First-principles data

crystal  symmetry  method  remark  result
BaGaTeO6  P-31c  DFT-r2SCAN  -  logarithmic volume derivative of the magnetic moment 0.09; bulk modulus (K) 84.3 GPa
Pb(N3)Cl  No. 11  DFT-r2SCAN  -  EFG Vzz (Pb) -2.81 ×10²¹ V/m²; asymmetry parameter of the electric field gradient at Pb 0.62; EFG Vzz (Cl) 2.43 ×10²¹ V/m²; asymmetry parameter of the electric field gradient at Cl 0.49; Cl NQCC (absolute value) 4.80 MHz; position of the highest-frequency peak in the chlorine NQR spectrum 2.49 MHz
SrCa3Si4  No. 25  DFT-r2SCAN  -  400–700 nm absorption cross section per volume of a sphere in water in the small-particle limit 10 μm²/μm³; 700–1350 nm absorption cross section per volume of a sphere in water in the small-particle limit 6.7 μm²/μm³
RhPt2Ag  No. 123  DFT-r2SCAN  -  L* (CIELAB colour) 87; CIELAB a* 0.00; CIELAB yellow-blue coordinate b* 4; C*ab 4
Ca3Ag6Sn5  Immm  DFT-r2SCAN  -  Ag 4d PDOS per atom integrated over occupied states 9.8; EF-referenced center of mass of the occupied Ag 4d partial DOS -5.10 eV; Sn 5s PDOS per atom integrated over occupied states 1.6; EF-referenced center of mass of the occupied Sn 5s partial DOS -7.46 eV; Sn 5p PDOS per atom integrated over occupied states 3.4; EF-referenced center of mass of the occupied Sn 5p partial DOS -2.55 eV
HfAuZn  No. 187  DFT-r2SCAN  -  ε2 at 3 eV excluding the intraband (Drude) term 11; ε2 at 5 eV excluding the intraband (Drude) term 8.1
FeNi5Ir2  Pbam  DFT-r2SCAN  -  plasma energy ħω_p 5.08 eV; r.m.s. Fermi speed 3.58 ×10⁵ m/s; λ × ρ0 8.62 ×10⁻¹⁶ Ω m²; min. plasma freq. 4.89 eV; largest principal plasma frequency 5.27 eV; ρ × λ (best axis) 7.66 ×10⁻¹⁶ Ω m²
RbKZnSn  No. 11  r2SCAN shifted to the HSE06 gap  -  computed energy difference ΔE (absorption onset minus band gap) 0.26 eV; direct absorption onset at α = 10 μm⁻¹ 1.82 eV; linear absorption coefficient (direct transitions, 589 nm) 32 per μm; photovoltaic efficiency limit of a 0.5 μm film from direct optical transitions 18.1 %
Sr3Si2P4  C2/c  r2SCAN + spin-orbit coupling  -  VB spin splitting 0.00 meV; spin-splitting parameter α of the valence band 0.00 eV Å; CB spin splitting 0.00 meV; spin-splitting parameter α of the conduction band 0.00 eV Å
Y8CN3S3  No. 166  DFT-r2SCAN  -  average Bader volume of Y 16.1 Å^3; average Bader volume of C 19.8 Å^3; average Bader volume of N 17.4 Å^3; average Bader volume of S 26.0 Å^3
La2Ni4As3P  No. 115  DFT-r2SCAN  -  Re(ε) at 633 nm 1.7; dielectric loss factor ε″ at 633 nm wavelength 15
FePdAgAu  P4mm  DFT-r2SCAN  metallic, and in good metals electrons carry most of the heat  B/G 3.42; compressional wave velocity 4.01 km s⁻¹; shear sound velocity 1.84 km s⁻¹; average speed of sound 2.07 km s⁻¹; Debye temperature 247 K; minimum lattice contribution to the thermal conductivity 0.69 W m-1 K-1
C22H10N8PtS8  P-1  r2SCAN+rVV10  -  distance to the convex hull 327 meV/atom; cohesive energy of the solid 5.17 eV per atom; density 2.15 g/cm³; heat of formation with spin-orbit effects included 0.181 eV per atom
Cs2LiRuI6  No. 164  DFT-HSE06  -  computed band-gap energy 1.77 eV
Ta2MnRu3  No. 123  DFT-r2SCAN  -  elastic constant C11 361 GPa; elastic constant C12 195 GPa; elastic constant C13 121 GPa; elastic constant C33 340 GPa; elastic constant C44 101 GPa; elastic constant C66 123 GPa
Y5As4S  No. 71  DFT-r2SCAN  -  density of states at the Fermi level 0.18 per eV per atom
C9H14N4O4  P21  r2SCAN+rVV10 shifted to the HSE06 gap  -  direct absorption onset at α = 1 μm⁻¹ 4.66 eV; computed energy difference ΔE (absorption onset minus band gap) 0.04 eV; direct absorption onset at α = 10 μm⁻¹ 4.81 eV; linear absorption coefficient (direct transitions, 589 nm) 0.00 per μm; photovoltaic efficiency limit of a 0.5 μm film from direct optical transitions 0.0 %
YSc2Ni  No. 71  DFT-r2SCAN  -  L* (CIELAB colour) 74; CIELAB a* 0.00; CIELAB yellow-blue coordinate b* -1; C*ab 1
ThZnPN  No. 166  DFT-r2SCAN  -  VB1–VB2 splitting 0.00 eV
TlAg2PdBr8  No. 10  r2SCAN+rVV10  -  absolute value of the spin moment μS at the Pd site (SOC included) 0.55 μB; total spin moment M_spin with spin–orbit coupling (SOC) 0.96 μB per formula unit
Ti4AuGaC2  P-6m2  DFT-r2SCAN  -  mean atomic volume 13.7 Å³/atom
C12H16F6N2O4V2  No. 2  r2SCAN+rVV10  -  elastic constant C44 4.2 GPa; elastic constant C55 24.8 GPa; elastic constant C66 5.6 GPa; elastic constant C14 -0.4 GPa; elastic constant C15 -7.4 GPa; elastic constant C16 1.4 GPa
HI  No. 15  r2SCAN + spin-orbit coupling  -  VB spin splitting 0.00 meV; spin-splitting parameter α of the valence band 0.00 eV Å; CB spin splitting 0.00 meV; spin-splitting parameter α of the conduction band 0.00 eV Å
CrTa2O5N  No. 7  r2SCAN+U  -  me* 1.40 m_0